Task: estimate the vdW-DF result for the (001) surface of Mg4YPt2 (P42/mnm) (11.1 Å film) (remark: doubtful: it includes the strain energy of another functional's geometry).
Answer: surface energy 1.1 J/m²

Task: estimate the rMS-RPBEl result for a (110)-oriented surface of cubic LiMgPtSb (F-43m, no. 216) (9.1 Å thin film) (remark: doubtful: it includes the strain energy of another functional's geometry).
Answer: surface energy 0.5 J/m²

Q: What does HSE06 give for a (110)-oriented surface of orthorhombic Sc2CuS (Cmcm, no. 63) (10.5 Å thin film) (remark: doubtful: it includes the strain energy of another functional's geometry)?
A: The surface energy is 1.4 J/m².

Q: What does HISS give for the (100) surface of KNa2CrO4 (I-42m) (8.6 Å film) (remark: doubtful: it includes the strain energy of another functional's geometry)?
A: The surface energy is 0.5 J/m².

Q: What does r2SCAN+SOC give for a (11-20)-oriented surface of rhombohedral HgZn4SeTe4 (R3m, no. 160) (4.3 Å thin film) (remark: doubtful: it includes the strain energy of another functional's geometry)?
A: The surface energy is 0.2 J/m².

Task: estimate the HSE06 result for a (11-20)-oriented surface of hexagonal RbAuTe (P6_3/mmc, no. 194) (9.4 Å thin film) (remark: doubtful: it includes the strain energy of another functional's geometry).
Answer: surface energy 0.2 J/m²

Q: What does r2SCAN+rVV10 give for a (001)-oriented surface of tetragonal SrNi4P2 (P4_2/mnm, no. 136) (8.7 Å thin film)?
A: The surface energy is 1.7 J/m².

Task: estimate the r²SCAN result for a (100)-oriented surface of tetragonal Sr2CuGe2O7 (P-42_1m, no. 113) (4.1 Å thin film).
Answer: surface energy 0.9 J/m²

Task: estimate the N12-SX result for a (100)-oriented surface of tetragonal BeAg2SnSe4 (I-4, no. 82) (5.9 Å thin film) (remark: doubtful: it includes the strain energy of another functional's geometry).
Answer: surface energy 0.5 J/m²

Q: What does SevenNet-l3i5 (machine-learned potential) give for a (10-10)-oriented surface of hexagonal Y6RuGa2 (P-62m, no. 189) (13.4 Å thin film)?
A: The surface energy is 0.8 J/m².

Task: estimate the r²SCAN result for a (0001)-oriented surface of trigonal Ni3Cu2Al (P-3m1, no. 164) (6.2 Å thin film).
Answer: surface energy 2.1 J/m²

Q: What does SCAN+rVV10 give for a (110)-oriented surface of tetragonal MgHf2Zr (P4mm, no. 99) (10.9 Å thin film) (remark: doubtful: it includes the strain energy of another functional's geometry)?
A: The surface energy is 1.8 J/m².

Task: estimate the MACE-MPA-0 (machine-learned potential) result for a (10-10)-oriented surface of hexagonal BaCu2Si (P6_3/mmc, no. 194) (3.6 Å thin film).
Answer: surface energy 1.0 J/m²

Q: What does r2SCAN+D3(BJ)-ATM give for the (110) surface of CaScHf2N4 (Imma) (4.6 Å film)?
A: The surface energy is 1.5 J/m².

Q: What does GGA-PBEsol give for a (010)-oriented surface of orthorhombic MnFe5Co2 (Cmm2, no. 35) (5.9 Å thin film) (remark: doubtful: the cells may be in different spin or electronic states, so their differences needn't come from the stated change)?
A: The surface energy is 2.8 J/m².

Q: What does PET-OMAD-S (machine-learned potential) give for a (110)-oriented surface of tetragonal RuPt5 (P4/mmm, no. 123) (7.7 Å thin film)?
A: The surface energy is 2.3 J/m².